amorphous In-Ga-Zn oxide (In:Ga:Zn = 1:2:1), Zn atom (bonded to 4 O; 3.82 Å from the defect) at an O vacancy holding one H (charge -1; as H on metal; the missing O was bonded to 2 In, 1 Ga and 1 Zn; nearest metals Zn at 1.9 Å, In at 2.3 Å, In at 2.3 Å, Ga at 2.5 Å and In at 3.4 Å) by HSE06 on r²SCAN geometries (remark: such values missed their lab check; a learned potential made the glass; it may ionize in a larger cell; metals trap two of the electrons, and in HSE06 such forms are almost never as stable as charge +1) => ⁶⁷Zn NQCC (C_Q) 16.6 MHz
a shorted capacitor of wurtzite Al0.67Sc0.33N (0001) between Si-ended CoSi2(111) electrodes, 8 cation planes thick, ordered alloy with zigzag chains of the rarer cation, fluorite-type CoSi2 strained to fit the film, abrupt single-domain model, polarized from bottom to top, with one N vacancy in the outermost layer at the top interface, one per 83 Å², neutral cell by r²SCAN+rVV10 (remark: not checked against measurements; an electrode reconstructed) => nearest Si-to-vacancy distance (relaxed) 2.63 Å, nearest Sc-to-vacancy distance (relaxed) 2.24 Å, nearest Al-to-vacancy distance (relaxed) 1.96 Å
H2* → 2 H* on the (100) facet of RuAl, Al-terminated and precovered with 14.9 Al per nm², 1.07 nm² surface supercell by harmonic transition-state theory on rev-vdW-DF2 (remark: this method missed its lab check on clean surfaces' barriers; the layer is metastable) => log10(k_1/s⁻¹), forward step, T = 200 °C 4.3, log10(k_1/s⁻¹), forward step, T = 300 °C 5.2, log10(k_1/s⁻¹), forward step, T = 400 °C 5.9, log10 of the reverse rate coefficient in s⁻¹ per surface site at 300 °C, for unit coverages of the reacting species 5.7, reactive sticking coefficient at 300 °C (log10) -6.2
fluorinated silicate glass (SiOF) containing 7 at.% F (Si36F8O68 cell), reaction Si-O + H2S → Si-SH + H-O of one molecule with one Si-O bond, one typical scissile bond of 1.61 Å in the bare host, first coordination shell of the Si to be attacked: 4 O, of the leaving O: 2 Si subtending 168° by r²SCAN+rVV10 (remark: the glass is a bond-switching model) => net Bader charge of the silicon atom under attack 3.28 e, QTAIM charge of the leaving O atom -1.63 e